diamond cubic Si (space group Fd-3m), Al on Si's site next to Al on Si's site, net spin 0 μB at charge 0 and 1 μB at charge -1
functional: DD-r²SCAN
remark: from an extrapolated curve; such barriers missed their lab check, and real ones can be far lower
ΔE_b for electron capture, q = 0 (classical, from potential energy curves along the configuration coordinate): 0.19 eV
E_b,p (classical, CC diagram, q = -1 before capture): 0.17 eV

quartz (silica) (space group P3_221, No. 154), S(O)–Zr(Si) complex, net magnetization 0 μB (q = 0), 1 μB (q = -1)
functional: DD-r²SCAN
remark: such barriers missed their lab check, and real ones can be far lower
ΔE_b for electron capture, q = 0 (classical, from potential energy curves along the configuration coordinate): 0.15 eV
Marcus barrier for electron capture in charge state 0: 0.07 eV

α-Al2O3 (space group R-3c), Zn on Al's site next to interstitial H, net spin 1 μB at charge +1 and 0 μB at charge 0
functional: HSE06
remark: such barriers missed their lab check, and real ones can be far lower
E_b,p (classical, CC diagram, q = 0 before capture): 0.05 eV
E_b (Marcus), hole capture, q = 0: 0.08 eV

α-quartz germanium dioxide (space group P3_121, No. 152), V(O), net magnetization 0 μB (q = +2), 1 μB (q = +1)
functional: HSE06
remark: one charge is never the lowest (negative U); one vibration describes it poorly; from an extrapolated curve; such barriers missed their lab check, and real ones can be far lower
ΔE_b for electron capture, q = +2 (classical, from potential energy curves along the configuration coordinate): 0.41 eV
Marcus barrier for electron capture in charge state +2: 0.06 eV
E_b (Marcus), hole capture, q = +1: 0.00 eV

IGZO (space group P2/m, No. 10), Al(Zn)–V(Ga) complex, ordered-cation model, N↑ − N↓ equivalent to 1 μB at q = +1 and 0 μB at q = 0
functional: HISS
remark: one charge is never the lowest (negative U); from an extrapolated curve; such barriers missed their lab check, and real ones can be far lower
E_b,p (classical, CC diagram, q = 0 before capture): 0.07 eV

monoclinic hafnium oxide (space group P2_1/c, No. 14), N(O)–V(O) complex, O sites with 4 Hf ligands, mean bond length 2.20 Å, and 4 Hf ligands, mean bond length 2.20 Å, net spin moment 0 μB when the charge is -1 and 1 μB when it is -2, metastable geometry at charge -2
functional: HISS
remark: the pair isn't bound at some charges; such barriers missed their lab check, and real ones can be far lower
ΔE_b for electron capture, q = -1 (classical, from potential energy curves along the configuration coordinate): 0.12 eV

wurtzite AlN (space group P63mc), Ge on Al's site next to a vacancy of N, net spin 0 μB at charge -2 and 1 μB at charge -3
functional: HISS
remark: such barriers missed their lab check, and real ones can be far lower
ΔE_b for electron capture, q = -2 (classical, from potential energy curves along the configuration coordinate): 0.01 eV
Marcus barrier for electron capture in charge state -2: 0.04 eV

cubic gallium arsenide, Zn(Ga)–V(Ga) complex, net magnetization 2 μB (q = 0), 1 μB (q = -1)
functional: HISS
remark: the same atoms are lower as another defect; it has rearranged away from the named sites; one vibration describes it poorly; from an extrapolated curve; such barriers missed their lab check, and real ones can be far lower
E_b,p (classical, CC diagram, q = -1 before capture): 0.07 eV

beta-silicon nitride (space group P6_3/m, No. 176), V(N)–H(i) complex, N site surrounded by 3 Si atoms averaging 1.74 Å away, m_tot(q = -1) = 1 μB, m_tot(q = -2) = 0 μB, q = -2 not in its ground-state configuration
functional: HSE06
remark: one charge is never the lowest (negative U); such barriers missed their lab check, and real ones can be far lower
ΔE_b for electron capture, q = -1 (classical, from potential energy curves along the configuration coordinate): 0.13 eV
Marcus barrier for electron capture in charge state -1: 0.12 eV
E_b (Marcus), hole capture, q = -2: 1.92 eV

wurtzite GaN (space group P63mc), P on N's site next to interstitial F, net spin 0 μB at charge +1 and 1 μB at charge 0
functional: HISS
remark: one charge is never the lowest (negative U); one vibration describes it poorly; such barriers missed their lab check, and real ones can be far lower
ΔE_b for electron capture, q = +1 (classical, from potential energy curves along the configuration coordinate): 0.04 eV
Marcus barrier for electron capture in charge state +1: 0.01 eV
E_b,p (classical, CC diagram, q = 0 before capture): 0.04 eV
E_b (Marcus), hole capture, q = 0: 0.00 eV

HfZrO4 (space group Pc), W on Hf's site next to interstitial H, net spin 0 μB at charge +3 and 1 μB at charge +2
functional: r2SCAN
remark: the pair isn't bound at some charges; the host also self-traps holes; such barriers missed their lab check, and real ones can be far lower
E_b,p (classical, CC diagram, q = +2 before capture): 0.63 eV
E_b (Marcus), hole capture, q = +2: 0.56 eV

gallium antimonide-I, vanadium atom occupying a Ga lattice site, net magnetization 2 μB (q = 0), 3 μB (q = -1)
functional: DD-r²SCAN
remark: such barriers missed their lab check, and real ones can be far lower
ΔE_b for electron capture, q = 0 (classical, from potential energy curves along the configuration coordinate): 0.00 eV
Marcus barrier for electron capture in charge state 0: 0.00 eV
E_b,p (classical, CC diagram, q = -1 before capture): 0.47 eV
E_b (Marcus), hole capture, q = -1: 0.39 eV

anatase titanium dioxide (space group I4_1/amd, No. 141), Bi(Ti), net magnetization 0 μB (q = +1), 1 μB (q = 0)
functional: HISS
remark: one charge is never the lowest (negative U); such barriers missed their lab check, and real ones can be far lower
ΔE_b for electron capture, q = +1 (classical, from potential energy curves along the configuration coordinate): 0.02 eV
Marcus barrier for electron capture in charge state +1: 0.02 eV

bixbyite indium oxide, Te(O), net magnetization 1 μB (q = +5), 0 μB (q = +4)
functional: DD-r²SCAN
remark: one charge is never the lowest (negative U); it has rearranged away from the named sites; an unsure charge correction; the host also self-traps holes; such barriers missed their lab check, and real ones can be far lower
E_b,p (classical, CC diagram, q = +4 before capture): 0.00 eV
E_b (Marcus), hole capture, q = +4: 0.00 eV

HfSiO4 (space group I41/amd), Ge on Hf's site, net spin 0 μB at charge 0 and 1 μB at charge -1
functional: r2SCAN
remark: one charge is never the lowest (negative U); such barriers missed their lab check, and real ones can be far lower
ΔE_b for electron capture, q = 0 (classical, from potential energy curves along the configuration coordinate): 0.20 eV
Marcus barrier for electron capture in charge state 0: 0.28 eV
E_b,p (classical, CC diagram, q = -1 before capture): 0.98 eV
E_b (Marcus), hole capture, q = -1: 0.51 eV

zinc-blende CdTe (space group F-43m), Ag on Cd's site, net spin 1 μB at charge 0 and 0 μB at charge -1
functional: DD-r²SCAN
remark: from an extrapolated curve; such barriers missed their lab check, and real ones can be far lower
E_b,p (classical, CC diagram, q = -1 before capture): 0.15 eV
E_b (Marcus), hole capture, q = -1: 0.11 eV

cubic scandium oxide, Zr(Sc), Sc site in a shell of 6 O, mean radius 2.12 Å, charge states +1 and 0 with net moments of 0 μB and 1 μB respectively
functional: HSE06
remark: one charge is never the lowest (negative U); from an extrapolated curve; such barriers missed their lab check, and real ones can be far lower
ΔE_b for electron capture, q = +1 (classical, from potential energy curves along the configuration coordinate): 0.12 eV
Marcus barrier for electron capture in charge state +1: 0.13 eV

CuAu-I ordered In0.5Ga0.5As, Ag(Ga), net magnetization 0 μB (q = 0), 1 μB (q = -1)
functional: HSE06
remark: the spin is unsure; from an extrapolated curve; such barriers missed their lab check, and real ones can be far lower
E_b,p (classical, CC diagram, q = -1 before capture): 0.03 eV

sinoite (disilicon dinitride oxide), Ni(Si), net magnetization 3 μB (q = -1), 2 μB (q = -2)
functional: HISS
remark: from an extrapolated curve; such barriers missed their lab check, and real ones can be far lower
ΔE_b for electron capture, q = -1 (classical, from potential energy curves along the configuration coordinate): 2.33 eV

tetragonal rutile tin dioxide, C(O), net spin moment of 0 μB for the +4 charge state and 1 μB for the +3, metastable (not ground-state) structure at +4 and +3
functional: HSE06
remark: it has rearranged away from the named sites; one charge is never the lowest (negative U); the same atoms are lower as another defect; from an extrapolated curve; such barriers missed their lab check, and real ones can be far lower
ΔE_b for electron capture, q = +4 (classical, from potential energy curves along the configuration coordinate): 0.02 eV
Marcus barrier for electron capture in charge state +4: 0.03 eV
E_b (Marcus), hole capture, q = +3: 0.06 eV

tetragonal strontium titanate, Ir(Ti), net magnetization 1 μB (q = 0), 0 μB (q = -1)
functional: HISS
remark: depends on the cell's size; may include a distortion of the host itself; from an extrapolated curve; such barriers missed their lab check, and real ones can be far lower
E_b,p (classical, CC diagram, q = -1 before capture): 0.62 eV

zinc-blende indium phosphide (space group F-43m, No. 216), P(i), net magnetization 0 μB (q = +1), 1 μB (q = 0)
functional: DD-r²SCAN
remark: a lower electronic state was found; one vibration describes it poorly; from an extrapolated curve; such barriers missed their lab check, and real ones can be far lower
ΔE_b for electron capture, q = +1 (classical, from potential energy curves along the configuration coordinate): 0.18 eV
Marcus barrier for electron capture in charge state +1: 0.04 eV

MgO (space group Fm-3m), Nb on Mg's site, net spin 1 μB at charge +2 and 2 μB at charge +1
functional: HISS
remark: the carrier changes its orbital on the way; from an extrapolated curve; such barriers missed their lab check, and real ones can be far lower
ΔE_b for electron capture, q = +2 (classical, from potential energy curves along the configuration coordinate): 1.01 eV
E_b,p (classical, CC diagram, q = +1 before capture): 1.44 eV

monoclinic ZrO2 (space group P21/c), Cl on O's site, on the O site with 3 Zr neighbours at a mean 2.09 Å, net spin 0 μB at charge +3 and 1 μB at charge +2, in a metastable form at charge +2
functional: HSE06
remark: it has rearranged away from the named sites; the same atoms are lower as another defect; one charge is never the lowest (negative U); one vibration describes it poorly; the host also self-traps holes; such barriers missed their lab check, and real ones can be far lower
E_b,p (classical, CC diagram, q = +2 before capture): 0.52 eV